DFT results

[HSE06 on r2SCAN geometries] amorphous Ga-Zn-O with Ga:Zn = 2:1, O atom (neighbours Ga at 1.84 Å (which has 3 O), Ga at 1.88 Å (4 O), Zn at 1.97 Å (4 O); 2.86 Å from the defect) at an O vacancy holding one H (charge 0; as H on metal; the missing O was bonded to 3 Ga; nearest metals Ga at 1.7 Å, Ga at 1.9 Å, Ga at 2.2 Å, Zn at 3.1 Å and Ga at 3.1 Å) (remark: a learned potential made the glass; this form is never the stable one in HSE06): s-orbital spin population in the atom's PAW sphere = 0.007 electrons, on-site p spin magnetisation within the PAW radius = 0.065 electrons
[LAK on r2SCAN geometries] a-InGaZnO₄ (low density, 4.75 g/cc), O atom (neighbours Ga at 1.84 Å (which has 4 O), In at 2.16 Å (3 O), In at 2.19 Å (6 O); 2.89 Å from the defect) at an O vacancy (charge +1; the missing O was bonded to 2 In and 1 Zn; nearest metals In at 2.1 Å, Zn at 2.5 Å, In at 2.5 Å, Ga at 3.1 Å and Ga at 3.6 Å) (remark: a learned potential made the glass; this form is never the stable one in HSE06): s-orbital spin population in the atom's PAW sphere = 0.011 electrons, on-site p spin magnetisation within the PAW radius = 0.058 electrons
[LAK on r2SCAN geometries] amorphous In-Ga-Zn-O (In:Ga:Zn = 1:4:1), In atom (neighbours O at 2.09, 2.12, 2.19, 2.21 and 2.21 Å; nearest metal Ga at 3.03 Å; 4.35 Å from the defect) at an O vacancy (charge +1; the missing O was bonded to 2 Ga and 1 Zn; nearest metals Ga at 1.8 Å, Ga at 1.9 Å, Zn at 2.2 Å, Zn at 3.6 Å and Zn at 3.7 Å) (remark: a learned potential made the glass; this form is never the stable one in HSE06): s-orbital spin population in the atom's PAW sphere = 0.003 electrons, on-site p spin magnetisation within the PAW radius = 0.001 electrons, net spin of d character in the atom's projector augmented-wave sphere = 0.000 electrons
[HSE06 on r2SCAN geometries] amorphous In-Ga-Zn oxide (In:Ga:Zn = 4:1:1), In atom (neighbours O at 2.05, 2.10, 2.12, 2.14 and 2.18 Å; nearest metal Zn at 2.99 Å; 2.8 Å from the defect) at interstitial H (charge 0; as H on metal; nearest metals Zn at 2.0 Å, In at 2.2 Å, Zn at 2.6 Å, In at 2.8 Å and In at 3.1 Å) (remark: a learned potential made the glass; the structure isn't a minimum in HSE06; this form is never the stable one in HSE06): s-orbital spin population in the atom's PAW sphere = -0.002 electrons, on-site p spin magnetisation within the PAW radius = -0.003 electrons, net spin of d character in the atom's projector augmented-wave sphere = -0.001 electrons
[LAK on r2SCAN geometries] amorphous Ga-Zn-O with Ga:Zn = 1:1, Zn atom (neighbours O at 1.94, 2.00, 2.02 and 2.03 Å; nearest metal Zn at 2.78 Å; 4.99 Å from the defect) at an O vacancy holding one H (charge 0; as H on metal; the missing O was bonded to 1 Ga and 3 Zn; nearest metals Ga at 1.9 Å, Zn at 2.4 Å, Zn at 2.6 Å, Ga at 2.8 Å and Zn at 2.9 Å) (remark: a learned potential made the glass; this form is never the stable one in HSE06): s-orbital spin population in the atom's PAW sphere = -0.003 electrons, on-site p spin magnetisation within the PAW radius = 0.002 electrons, net spin of d character in the atom's projector augmented-wave sphere = 0.012 electrons
[DFT (r2SCAN)] amorphous In-Zn-O with In:Zn = 2:1, Zn atom (neighbours O at 2.04, 2.10, 2.14 and 2.16 Å; H at 1.70 Å; nearest metal Zn at 2.76 Å; 1.7 Å from the defect) at an O vacancy holding one H (charge 0; as H on metal; the missing O was bonded to 2 In and 1 Zn; nearest metals In at 2.0 Å, In at 2.0 Å, Zn at 3.0 Å, Zn at 3.3 Å and In at 3.7 Å) (remark: a learned potential made the glass; it may ionize in a larger cell; this form is never the stable one in HSE06): s-orbital spin population in the atom's PAW sphere = 0.004 electrons, on-site p spin magnetisation within the PAW radius = 0.006 electrons, net spin of d character in the atom's projector augmented-wave sphere = 0.002 electrons
[HSE06 on r2SCAN geometries] amorphous In-Ga-O with In:Ga = 1:1, O atom (neighbours Ga at 2.10 Å (which has 4 O), In at 2.13 Å (6 O), In at 2.28 Å (5 O), In at 2.29 Å (7 O); 3.08 Å from the defect) at an O vacancy (charge +1; the missing O was bonded to 1 In and 2 Ga; nearest metals Ga at 1.7 Å, Ga at 1.7 Å, In at 2.6 Å, In at 3.6 Å and In at 3.9 Å) (remark: a learned potential made the glass; this form is never the stable one in HSE06): s-orbital spin population in the atom's PAW sphere = 0.005 electrons, on-site p spin magnetisation within the PAW radius = 0.052 electrons
[DFT (r2SCAN)] amorphous In-Ga-Zn-O (In:Ga:Zn = 1:1:4), O atom (neighbours Ga at 1.83 Å (which has 4 O), Zn at 1.95 Å (4 O), Zn at 2.11 Å (5 O); 2.41 Å from the defect) with the most spin in its sphere at interstitial H (charge 0; as H on metal; nearest metals Zn at 1.7 Å, Zn at 1.8 Å, Ga at 3.1 Å, Ga at 3.2 Å and Zn at 3.7 Å) (remark: a learned potential made the glass; the structure isn't a minimum in HSE06; this form is never the stable one in HSE06): s-orbital spin population in the atom's PAW sphere = 0.005 electrons, on-site p spin magnetisation within the PAW radius = 0.180 electrons
[LAK on r2SCAN geometries] amorphous In-Ga-Zn-O (In:Ga:Zn = 1:1:2), H atom (neighbours Zn at 1.67 Å (which has 4 O), In at 2.19 Å (5 O); nearest O at 2.17 and 2.40 Å) with the most spin in its sphere at interstitial H (charge 0; as H on metal; nearest metals Zn at 1.7 Å, In at 2.2 Å, Zn at 2.4 Å, Zn at 2.6 Å and Zn at 3.2 Å) (remark: a learned potential made the glass; the structure isn't a minimum in HSE06; this form is never the stable one in HSE06): s-orbital spin population in the atom's PAW sphere = 0.186 electrons
[DFT (r2SCAN)] amorphous In-Zn oxide (In:Zn = 1:5), H atom (neighbours Zn at 1.73 Å (which has 4 O), Zn at 1.76 Å (4 O); nearest O at 2.44 and 2.47 Å) at interstitial H (charge 0; as H on metal; nearest metals Zn at 1.7 Å, Zn at 1.8 Å, Zn at 2.9 Å, Zn at 3.2 Å and Zn at 3.2 Å) (remark: a learned potential made the glass; this form is never the stable one in HSE06): s-orbital spin population in the atom's PAW sphere = 0.146 electrons
[HSE06 on r2SCAN geometries] amorphous In-Ga-Zn-O (In:Ga:Zn = 3:1:2), O atom (neighbours Zn at 1.96 Å (which has 5 O), In at 2.19 Å (5 O), In at 2.22 Å (6 O), In at 2.41 Å (5 O); 2.69 Å from the defect) at interstitial H (charge 0; as H on metal; nearest metals In at 2.4 Å, Zn at 2.7 Å, Zn at 2.8 Å, Zn at 3.0 Å and In at 3.1 Å) (remark: a learned potential made the glass; the structure isn't a minimum in HSE06; this form is never the stable one in HSE06): s-orbital spin population in the atom's PAW sphere = 0.001 electrons, on-site p spin magnetisation within the PAW radius = 0.045 electrons
[DFT (r2SCAN)] amorphous In-Ga-Zn oxide (In:Ga:Zn = 2:1:3), Zn atom (neighbours O at 1.89, 1.96 and 1.99 Å; nearest metal In at 2.78 Å; 1.56 Å from the defect) at an O vacancy (charge +1; the missing O was bonded to 1 In and 2 Zn; nearest metals Zn at 1.6 Å, In at 2.0 Å, Zn at 2.5 Å, Zn at 3.3 Å and Zn at 3.4 Å) (remark: a learned potential made the glass; the structure isn't a minimum in HSE06; it may ionize in a larger cell; this form is never the stable one in HSE06): s-orbital spin population in the atom's PAW sphere = 0.014 electrons, on-site p spin magnetisation within the PAW radius = 0.023 electrons, net spin of d character in the atom's projector augmented-wave sphere = 0.018 electrons
[DFT (r2SCAN)] amorphous Ga-Zn-O with Ga:Zn = 1:5, Zn atom (neighbours O at 1.83, 1.93 and 2.02 Å; nearest metal Zn at 2.80 Å; 3.68 Å from the defect) at an O vacancy holding one H (charge 0; as H on metal; the missing O was bonded to 4 Zn; nearest metals Zn at 1.7 Å, Zn at 2.1 Å, Zn at 2.2 Å, Zn at 2.7 Å and Ga at 3.2 Å) (remark: a learned potential made the glass; it may ionize in a larger cell; this form is never the stable one in HSE06): s-orbital spin population in the atom's PAW sphere = 0.007 electrons, on-site p spin magnetisation within the PAW radius = 0.003 electrons, net spin of d character in the atom's projector augmented-wave sphere = -0.001 electrons
[DFT (r2SCAN)] amorphous In-Ga-Zn-O (In:Ga:Zn = 10:1:1), In atom (neighbours O at 2.09, 2.15, 2.18, 2.25 and 2.57 Å; nearest metal In at 3.20 Å; 2.31 Å from the defect) at an O vacancy (charge +1; the missing O was bonded to 4 In; nearest metals In at 2.2 Å, In at 2.3 Å, In at 2.4 Å and In at 2.7 Å) (remark: a learned potential made the glass; it may ionize in a larger cell; this form is never the stable one in HSE06): s-orbital spin population in the atom's PAW sphere = 0.018 electrons, on-site p spin magnetisation within the PAW radius = 0.007 electrons, net spin of d character in the atom's projector augmented-wave sphere = 0.002 electrons
[DFT (r2SCAN)] amorphous In-Ga oxide (In:Ga = 1:5), H atom (neighbours Ga at 1.57 Å (which has 3 O); nearest O at 2.66 and 2.73 Å) at an O vacancy holding one H (charge 0; as H on metal; the missing O was bonded to 1 In and 2 Ga; nearest metals Ga at 1.9 Å, In at 2.1 Å, Ga at 2.1 Å, Ga at 3.1 Å and Ga at 3.6 Å) (remark: a learned potential made the glass; this form is never the stable one in HSE06): s-orbital spin population in the atom's PAW sphere = 0.018 electrons
[HSE06 on r2SCAN geometries] amorphous Ga-Zn-O with Ga:Zn = 5:1, Ga atom (neighbours O at 1.79, 1.82, 1.89 and 1.90 Å; nearest metal Ga at 2.89 Å; 4.72 Å from the defect) at an O vacancy (charge +1; the missing O was bonded to 3 Ga; nearest metals Ga at 1.6 Å, Ga at 2.7 Å, Ga at 2.8 Å, Ga at 3.1 Å and Ga at 3.4 Å) (remark: a learned potential made the glass; this form is never the stable one in HSE06): s-orbital spin population in the atom's PAW sphere = 0.001 electrons, on-site p spin magnetisation within the PAW radius = 0.001 electrons, net spin of d character in the atom's projector augmented-wave sphere = 0.000 electrons